Simulation summary

Q: What does r2SCAN+U give for CaNiC₂O₆ in R3̄?
A: The formation energy from the elements is -2.01 eV per atom.

Q: What does r2SCAN+U give for the silver nickel cobalt fluoride AgNiCoF₆ in P4₂/m?
A: The mass density is 4.89 g/cm³ and the energy above the convex hull of competing phases is 42 meV atom⁻¹.